{"compound": "amorphous indium gallium oxide with an atomic In:Ga ratio of 2:1", "system": "O atom (bonded to 1 In and 2 Ga; 1.99 Å from the defect) at interstitial H (charge +1; as a hydroxyl; nearest metals In at 2.6 Å, In at 2.8 Å, In at 2.8 Å, Ga at 3.3 Å and In at 3.6 Å)", "method": "HSE06 on r2SCAN geometries", "remark": "such values missed their lab check; a learned potential made the glass", "¹⁷O quadrupole coupling constant (C_Q) [MHz]": 2.93}
{"compound": "titanium incorporated on the aluminum sublattice at the Σ5 (210) symmetric tilt grain boundary about [001] in CsCl-type NiAl", "system": "boundary loaded with 5.45 solute atoms per nm²", "method": "PBEsol + Landauer transport", "remark": "the same calculation in r2SCAN missed its lab check on pure metals' clean boundaries; may not be converged", "impurity-induced excess boundary resistance (resistance × area) [fΩ m²]": 0.389, "resistance-area product [fΩ m²]": 1.17, "mean electron reflectance [%]": 54.5, "area-normalized Landauer conductance [×10¹⁵ S/m²]": 0.4649}
{"compound": "F-43m 3C-SiC with O impurities filling 3.12% of the Si sites (N_O = 1.5×10²¹ cm⁻³)", "system": "periodic impurities in the neutral charge state, lattice vectors from r2SCAN before doping, defect point group C_2v, SOC off", "method": "HSE06 on r2SCAN geometries", "remark": "not checked against measurements", "theoretical band gap of the pristine host [eV]": 2.223}
{"compound": "the reaction W(CH3)6* + H* → W(CH3)5* + CH4* on Si-terminated tetragonal WSi2(112) precovered with 7.2 H per nm²", "system": "1.24 nm² cell", "method": "RPBE//rev-vdW-DF2", "ΔE_a,app (covered − clean), with gas-phase reference states [eV]": -0.09}
{"compound": "SiHCl3* → SiCl3* + H* on the Si-terminated CoSi2(111) surface with 3.4 acac/nm² preadsorbed", "system": "1.49 nm² cell, acac: acetylacetonate", "method": "harmonic transition-state theory on rev-vdW-DF2", "remark": "this method missed its lab check on clean surfaces' barriers; the layer has a lower arrangement that the search missed; counts from the reactant's rearranged layer; the barrier may be too low, as DFT didn't follow the whole path; a lower path may have been missed; may be too fast, as any rise to the separated fragments isn't counted", "log10 γ (reaction probability per gas-phase collision with the surface, no blocking by the layer, 300 °C)": -19.0}
{"compound": "low-density amorphous InGaZnO4 (5.53 g/cm³)", "system": "Ga atom (neighbours O at 1.87, 1.92, 1.96 and 2.01 Å; nearest metal Zn at 2.76 Å; 2.02 Å from the defect) with the most spin in its sphere at an O vacancy with one H 2.6 Å away (charge 0; as H on metal; the missing O was bonded to 1 Ga and 3 Zn; the metals nearest to the vacant site are Ga at 2.0 Å, Zn at 2.3 Å, Zn at 2.6 Å, Zn at 2.8 Å and Zn at 3.3 Å)", "method": "LAK on r2SCAN geometries", "remark": "a learned potential made the glass; the structure isn't a minimum in HSE06; it may ionize in a larger cell; this form is never the stable one in HSE06", "spin-up minus spin-down s-electron count in the atomic PAW sphere [electrons]": 0.072, "α minus β p-electron population in the atom's PAW sphere [electrons]": 0.055, "d contribution to the atomic spin moment inside the PAW sphere [electrons]": 0.007}
{"compound": "initially bare Ag(100), after adsorbing 3.0 F per nm²", "system": "reaction HF(g) → F(surface) + 1/2 H2(g), 1.33 nm² cell", "method": "rev-vdW-DF2//r2SCAN+rVV10", "remark": "r2SCAN+rVV10 missed its lab check", "average reaction energy from zero to this coverage [eV]": 0.06}
{"compound": "rhombohedral AlLaO3", "system": "Co at the Al position (CoAl), μ_tot(q = +1) = 1 μB, μ_tot(q = 0) = 0 μB", "method": "HISS", "remark": "such values missed their lab check", "ΔE_rel at q = +1, initial geometry q = 0 [eV]": 0.86, "mean number of phonons emitted (Huang–Rhys factor) on relaxing in charge state +1 from the charge 0 geometry": 15, "effective phonon energy ħΩ in charge state +1, along the +1/0 configuration coordinate [meV]": 49, "ΔE_rel at q = 0, initial geometry q = +1 [eV]": 0.89, "mean number of phonons emitted (Huang–Rhys factor) on relaxing in charge state 0 from the charge +1 geometry": 15, "effective phonon energy ħΩ in charge state 0, along the +1/0 configuration coordinate [meV]": 50}
{"compound": "gaseous InH2(OMe)", "system": "name: dihydrido(methoxo)indium", "method": "binary-encounter-Bethe (BEB) theory on G0W0 levels//ωB97X-D3(BJ)", "remark": "not checked against measurements", "Maxwellian electron-impact ionization rate coefficient at T_e = 2 eV [m³/s]": 2.6e-16, "Maxwellian electron-impact ionization rate coefficient at T_e = 3 eV [m³/s]": 2.1e-15, "Maxwellian electron-impact ionization rate coefficient at T_e = 5 eV [m³/s]": 1.3e-14, "Maxwellian electron-impact ionization rate coefficient at T_e = 10 eV [m³/s]": 6.9e-14}
{"compound": "HfI4 adsorbed on the Si-terminated HfSi(210) surface (b < c < a)", "method": "rev-vdW-DF2", "remark": "this method missed its lab check on binding energies", "harmonic free energy of adsorption at 10 Pa and 200 °C [eV]": -2.00, "harmonic free energy of adsorption at 10 Pa and 300 °C [eV]": -1.72, "harmonic free energy of adsorption at 10 Pa and 400 °C [eV]": -1.44}
{"compound": "monoclinic HfO2", "system": "defect pair of Sn at the Hf position and Al at the Hf position (SnHf–AlHf), charge 0, spin 1/2, about C1 symmetry, nucleus: O with 1 Al at 1.85 Å and 2 Hf at 2.04 to 2.13 Å, 2.64 Å from the atom with the most spin", "method": "HSE06", "remark": "a lower, rearranged state exists", "net p-electron spin within the atom's projector augmented-wave sphere [electrons]": 0.030}
{"compound": "2H-phase MoSe2 (P63/mmc) with 2.08% Si-for-Se substitution (dopant concentration 6.7×10²⁰ cm⁻³)", "system": "bulk layered structure, periodically repeated neutral impurities, r2SCAN+rVV10 lattice of the pure host, spin-orbit coupling not included", "method": "HSE06 on r2SCAN+rVV10 geometries", "remark": "not checked against measurements", "theoretical centre of gravity of the impurity band in the band gap above the top of the valence band [eV]": 1.13, "theoretical onset of the in-gap impurity band (VBM set to zero) [eV]": 1.11, "theoretical upper limit of the impurity-induced band of gap states above the valence band maximum (VBM) [eV]": 1.27, "electron occupancy of the impurity band in the bandgap [%]": 0.0, "proportion of the impurity-induced gap states residing on silicon [%]": 23, "in-gap IB weight on the NN atoms of Si [%]": 26}
{"compound": "dried a-SiO2 with strained, exposed Si atoms and 1.4 free OH groups per nm²", "system": "Si atom (bonded to 3 O and C) of intact adsorbed (3-aminopropyl)triethoxysilane, at a coverage of 0.69/nm²", "method": "r2SCAN on r2SCAN+rVV10 geometries", "remark": "one small patch, and a learned potential made the glass; the surface is metastable, as it has a lower form", "Bader charge on Si in the ground state [e]": 3.09, "Bader charge on Si in the core-hole state, including the charge of the hole [e]": 2.94, "extra electrons in the adsorbate's Bader volumes with the core hole relative to the ground state (overestimate of charge transfer)": 0.07}
{"compound": "the reaction MoH2(EtCp)2* → MoH2(cyclo[C(CH2CH2)CHCHCHCH])(EtCp)* + H* on Mo(110) precovered with 9.1 CO per nm²", "system": "1.75 nm² cell", "method": "harmonic transition-state theory on r2SCAN+rVV10//rev-vdW-DF2", "remark": "the same calculation in rev-vdW-DF2 missed its lab check on clean surfaces' barriers; an adsorbate's ring lies on the surface, and has nearly left its metal; an adsorbed state may be short-lived; the barrier may be far too high, as the path may not begin at the reactant's lowest pose; may be too fast, as any rise to the separated fragments isn't counted", "log10 of the forward rate coefficient in s⁻¹ at 200 °C": -15.3, "log10 of the forward rate coefficient in s⁻¹ at 300 °C": -10.5, "log10 of the forward rate coefficient in s⁻¹ at 400 °C": -7.1}
{"compound": "clean CoO(100) slab", "system": "reaction Co(Me2amd)* + H(Me2amd)(g) → Co(Me2amd)2* + H* (on O) (Me2amd = N,N'-dimethylacetamidinate) at a top Co atom (originally bonded to 5 O), 1.42 nm² slab cell", "method": "r2SCAN+rVV10", "remark": "not checked against measurements; a state may be metastable; crowded by its periodic images; includes a rearrangement of the surface", "reaction energy of the ligand uptake step [eV]": -1.55}
{"compound": "O vacancy with added N near the interface of SiO2 on Si0.75Ge0.25(001) strained to Si", "system": "0.3 Å deep in Si0.75Ge0.25, measured from interface 1", "method": "r2SCAN", "remark": "one site in one model; shallow levels aren't counted", "stable charge state across the Si0.75Ge0.25 band gap [e]": -1}
{"compound": "an O vacancy with added 2 H near the interface of HfO2 on Si(001)", "system": "2.7 Å into the amorphous HfO2 from interface 1, the upper (001) face of Si against HfO2", "method": "TASK", "remark": "one site in one model; the same calculation in HSE06 missed its lab check", "(+2/0) charge transition level above the Si VBM [eV]": 0.66}
{"compound": "aqueous cleavage of the Sn-O bond of Sn(CH3)2(OH)-OSn(OH)2CH3 (a cluster model of a tin-oxo resist) by acid hydrolysis with H3O⁺", "system": "hydrolytic pathway, 1 M etchant, 3 added explicit waters", "method": "LC-ωPBE-D3(BJ)/SMD//B3LYP-D4", "remark": "this method missed its lab check; includes the metal's uptake of water; the metal may hold too few waters; forms with a further bridge, which can be much lower, were left out", "G(reactant complex) − G(separated reactants) at 25 °C [kJ mol⁻¹]": -27.7, "ΔG of the product complex vs. separated reactants (25 °C) [kJ mol⁻¹]": -20.0}
{"compound": "corundum (Al2O3)", "system": "defect pair of N at the O position and Cl at the O position (NO–ClO), charge +1, spin 1/2, about C1 symmetry, nucleus: N with 4 Al at 1.91 to 2.02 Å, part of the defect and with the most spin", "method": "PBEsol on HSE06 geometries", "isotropic part of the nitrogen-14 hyperfine tensor [MHz]": 17.9, "nitrogen-14 anisotropic hyperfine parameter (A∥ − a)/2 [MHz]": 35.0, "quadrupolar coupling constant C_Q for nitrogen-14 [MHz]": 5.23, "Voronoi spin population of the atom [electrons]": 0.738}
{"compound": "gas-phase silylation Co(Me-amd)2 + Si2H6 → Co(Me-amd)(SiH3) + SiH3N(C(CH3)(NCH3))(CH3)", "system": "Me-amd: N,N'-dimethylacetamidinate", "method": "transition-state theory with Eckart tunneling on ωB97M-V//ωB97X-D3(BJ)", "remark": "not checked against measurements", "log10 k at 100 °C (high-pressure limit, k in cm³ molecule⁻¹ s⁻¹)": -20.8, "log10 k at 200 °C (high-pressure limit, k in cm³ molecule⁻¹ s⁻¹)": -19.7, "log10 k at 300 °C (high-pressure limit, k in cm³ molecule⁻¹ s⁻¹)": -19.0, "log10 k at 400 °C (high-pressure limit, k in cm³ molecule⁻¹ s⁻¹)": -18.4}
{"compound": "SiH3SiH2* on Rh(211) at an acac precoverage of 1.7 nm⁻²", "system": "1.78 nm² cell, acac: acetylacetonate", "method": "r2SCAN+rVV10//rev-vdW-DF2", "remark": "the same calculation in rev-vdW-DF2 missed its lab check on clean surfaces; the slab's lower magnetic state isn't used", "formation energy with SiH4(g) and H2(g) as reference states [eV]": -1.89}
{"compound": "near-interface H interstitial at coherently strained Al0.5Ga0.5N on GaN(0001)", "system": "2.6 Å into the Al0.5Ga0.5N from interface 2, the N face, (000-1), of GaN against Al0.5Ga0.5N, bonded to 1 Ga + 1 N at charge +1, bonded to 1 Al + 2 Ga at charge -1, Fermi level at the VBM of GaN, against H2 molecules", "method": "HSE06", "remark": "one site in one model; not checked against measurements", "formation energy of the defect with charge q = +1 [eV]": -0.59, "formation energy of the defect with charge q = 0 [eV]": 2.99, "formation energy of the defect with charge q = -1 [eV]": 4.77}
{"compound": "zero-bias junction of FE Hf0.5Zr0.5O2(001) (Pca2_1) with Ti-terminated TiN(111) on both sides", "system": "8 cation planes thick, ordered alloy, rock-salt TiN strained to fit the film, abrupt single-domain model, polarization counted from cubic fluorite, with Nb in place of all the outermost cations and 1/2 O added for each outermost cation at its top interface, polarized away from the top interface, planes counted from the interface that the polarization points away from", "method": "r2SCAN+rVV10", "remark": "not checked against measurements; the film became distorted at an interface", "out-of-plane component of the cation–anion relative polar displacement for cation layer 1 [Å]": 0.16, "out-of-plane component of the cation–anion relative polar displacement for cation layer 2 [Å]": 0.22, "out-of-plane component of the cation–anion relative polar displacement for cation layer 3 [Å]": 0.23, "out-of-plane component of the cation–anion relative polar displacement for cation layer 4 [Å]": 0.23, "out-of-plane component of the cation–anion relative polar displacement for cation layer 5 [Å]": 0.23, "out-of-plane component of the cation–anion relative polar displacement for cation layer 6 [Å]": 0.23}
{"compound": "WF6 adsorbate on a bare m-ZrO2(001) slab", "system": "molecular adsorbate, areal density 0.93 nm⁻²", "method": "r2SCAN+rVV10", "remark": "the surface is metastable, as it has a lower form; at best metastable, as a reacted form is lower in r2SCAN+rVV10; a bond of the surface opens", "d_min(F_ads-Zr_surf) [Å]": 2.24, "d_min(W_ads-O_surf) [Å]": 1.76, "largest change in W–F bond distance upon adsorption [Å]": 0.237}
{"compound": "amorphous indium gallium oxide with an atomic In:Ga ratio of 1:2", "system": "H atom (of a hydroxyl; nearest O at 0.978 and 2.08 Å; its O has Ga at 1.96 Å (which has 5 O), In at 2.17 Å (4 O)) at interstitial H (charge -1; as a hydroxyl; nearest metals Ga at 2.4 Å, In at 2.8 Å, Ga at 2.9 Å, Ga at 3.1 Å and Ga at 3.4 Å)", "method": "LAK on r2SCAN geometries", "remark": "such values missed their lab check, which had only other elements; a learned potential made the glass; metals trap two of the electrons, and in HSE06 such forms are almost never as stable as charge +1", "²H quadrupole coupling constant C_Q [MHz]": 0.259, "asymmetry η_Q of the quadrupole coupling tensor": 0.07}
{"compound": "amorphous Hf2Si2O5N2", "system": "reaction Hf-O + HCl → Hf-Cl + H-O of one molecule with one Hf-O bond, at one 2.02 Å bond picked for a low transition state, with the attacked Hf bonded to 3 O and 2 N, and the leaving O to 1 Si and 1 Hf at an angle of 104° to the bond", "method": "r2SCAN+rVV10", "remark": "this method missed its lab check on reaction energies; a learned potential made the glass; the search is unsure in glasses with a metal; the attacked bond doesn't fully break", "reaction energy relative to the gas-phase molecule and the pristine glass (negative = exothermic) [eV]": 0.00}
{"compound": "tetragonal PTa", "space_group": "#109", "system": "freestanding 1.14-nm-thick (001)-oriented thin film, asymmetric slab of 8 atomic layers, ordered H adlayer (9 atoms/nm²) on the Ta-terminated top surface", "method": "RPBE on rescaled r2SCAN geometries", "remark": "this method missed its lab check on elements' work functions", "WF (avg. of top and bottom faces) [eV]": 5.16}
{"compound": "β-Si3N4(0001) with 6.0 NH2 and 6.0 NH per nm²", "system": "reaction N-AlMeCl* + N2H4 → N-AlCl(NHNH2)* + CH4 (co-reactant's ligand exchange; following N-H* + AlMe2Cl → N-AlMeCl* + CH4; the grafted Al is bonded to one N and two NH2 of the surface), 1.50 nm² cell", "method": "transition-state theory on r2SCAN+rVV10", "remark": "this method missed its lab check on barriers", "log10 of the barrier-crossing rate in s⁻¹ per vacant site from the gas phase at 100 °C and 1 Torr": -8.5, "log10 of the barrier-crossing rate in s⁻¹ per vacant site from the gas phase at 200 °C and 1 Torr": -6.5, "log10 of the barrier-crossing rate in s⁻¹ per vacant site from the gas phase at 300 °C and 1 Torr": -5.1, "log10 of the barrier-crossing rate in s⁻¹ per vacant site from the gas phase at 400 °C and 1 Torr": -4.1, "common logarithm of the rate coefficient in s⁻¹ for reaction from the adsorbed state at T = 100 °C": -5.3, "common logarithm of the rate coefficient in s⁻¹ for reaction from the adsorbed state at T = 200 °C": -1.8}
{"compound": "encounter complex of InF3 and SiHCl preceding the gas-phase insertion that yields In(SiHClF)F2", "system": "spin singlet", "method": "ωB97M-V//ωB97X-D3(BJ)", "remark": "not checked against measurements", "ΔH_298 with respect to the isolated reactants [kJ mol⁻¹]": -171.1}
{"compound": "amorphous gallium zinc oxide with an atomic Ga:Zn ratio of 2:1", "system": "Ga atom (bonded to 4 O; 3.59 Å from the defect) at interstitial H (charge -1; as a hydroxyl; nearest metals Ga at 2.4 Å, Zn at 2.7 Å, Ga at 2.7 Å, Ga at 3.0 Å and Zn at 3.1 Å)", "method": "LAK on r2SCAN geometries", "remark": "such values missed their lab check; a learned potential made the glass; metals trap two of the electrons", "⁷¹Ga C_Q [MHz]": 11.3}
{"compound": "gaseous Ti(OMe)3(OSiMe3)⁻", "system": "doublet, anion of: trimethoxo(trimethylsiloxo)titanium", "method": "ωB97X-D3(BJ)", "ZPE correction [eV]": 6.483}
{"compound": "amorphous indium zinc oxide with an atomic In:Zn ratio of 1:3", "system": "O atom (bonded to 1 In and 3 Zn; 2.88 Å from the defect) at interstitial H (charge -1; as H on metal; nearest metals Zn at 1.6 Å, In at 1.9 Å, Zn at 2.7 Å, Zn at 3.0 Å and Zn at 3.1 Å)", "method": "r2SCAN", "remark": "not checked against measurements; a learned potential made the glass; usually not the lowest form at this charge; without the cell's charged background, about 0.2 eV higher per unit of positive charge; with the core hole its sign may differ", "ΔE_B(O 1s, initial state) with respect to the pristine-film O average [eV]": -0.01, "defect-induced initial-state shift in the O 1s binding energy of the same atom [eV]": -0.11}